At the r2SCAN+rVV10 level, a surface Zr atom (bonded to 6 O and H; 0.9 Å below the adsorbate-free surface's top heavy atom) beside reacted B2H6 (rearranged) on pristine (-111) facet of m-ZrO2 (coverage = 0.75/nm2) (remark: other products may be lower) shows a smallest bonded Zr–O distance of 2.05 angstrom, a d_max(Zr–O) of 2.26 angstrom and a d_Zr-H of 2.17 angstrom.